With PBE, we obtain for NbWC2 (space group R-3m) a mean density of states in a window of roughly ±0.2 eV centred on E_F of 0.412 states/eV per atom and an average Fermi velocity of 7.080 10⁵ m/s. Calculations on InP3 (space group R-3m) (P = 2 GPa) with PBE yield a mean density of states in a window of roughly ±0.2 eV centred on E_F of 0.129 states/eV per atom. Calculations on MgGeSi2P4 (space group I-4) with PBE yield a mean density of states in a window of roughly ±0.2 eV centred on E_F of 0.204 states/eV per atom. With PBEsol, we obtain for ScNbGa2 (space group Pmm2) a mean density of states in a window of roughly ±0.2 eV centred on E_F of 0.700 states/eV per atom and an average Fermi velocity of 3.050 10⁵ m/s. With PBEsol, we obtain for a two-dimensional structure of WSnTe4 a mean density of states in a window of roughly ±0.2 eV centred on E_F of 0.604 states/eV per atom. With PBE, we obtain for Ti5Nb (space group Pmm2) (under biaxial strain of -1% in the (001) plane) a mean density of states in a window of roughly ±0.2 eV centred on E_F of 1.203 states/eV per atom, a strain-induced change in total energy of 2.302 meV atom⁻¹ and an average in-plane stress (σ_xx + σ_yy)/2 (tensile > 0) of -2.252 GPa. Calculations on GeScInSe4 (space group I-4m2) (under uniaxial strain of -3% in the [001] direction, other dimensions fixed) with PBEsol yield a mean density of states in a window of roughly ±0.2 eV centred on E_F of 0.191 states/eV per atom, a strain-induced change in total energy of 8.687 meV atom⁻¹ and a σ_uniaxial (tensile > 0) of -4.035 GPa. With LDA, we obtain for SnAl2 (space group Immm) (on the lattice of GaAl2) a mean density of states in a window of roughly ±0.2 eV centred on E_F of 0.418 states/eV per atom and an average Fermi velocity of 14.19 10⁵ m/s. With GFN1-xTB (tight binding), we obtain for SnGe7 (space group Cm) (strained +6.75% in shear between [010] and [100]) a mean density of states in a window of roughly ±0.2 eV centred on E_F of 0.056 states/eV per atom, a strain-induced change in total energy of 9.792 meV atom⁻¹ and a shear stress component of 1.777 GPa. Calculations on BePbAs2 (space group R3m) with PW91 yield a mean density of states in a window of roughly ±0.2 eV centred on E_F of 0.124 states/eV per atom. With PBEsol, we obtain for Ag2InSbO5 (space group P4mm) a mean density of states in a window of roughly ±0.2 eV centred on E_F of 0.524 states/eV per atom. Calculations on PtGe2 (space group Pnnm) (under biaxial strain of +1% in the (001) plane) with r2SCAN yield a mean density of states in a window of roughly ±0.2 eV centred on E_F of 0.355 states/eV per atom, a strain-induced change in total energy of 2.517 meV atom⁻¹ and an average in-plane stress (σ_xx + σ_yy)/2 (tensile > 0) of 2.268 GPa.